Calculated properties

* KBaYWO$_6$ (space group F$\bar{4}$3m), temperature: 900, carriers: electrons, doping: 19: DFT-r2SCAN mobility of electrons at 900 K by AMSET along the second-best axis 3 cm²/(V s), share of polar phonons in the pure crystal's scattering of electrons at 900 K 100 %, rate at which polar phonons scatter electrons in the pure crystal at 900 K 780.5 per ps, mobility with 10¹⁹ electrons per cm³ at 900 K by AMSET 3 cm²/(V s), conductivity with 10¹⁹ electrons per cm³ at 900 K by AMSET 4 S/cm, peak power factor with electrons at 900 K by AMSET along the best axis 9.1 μW/(cm K²)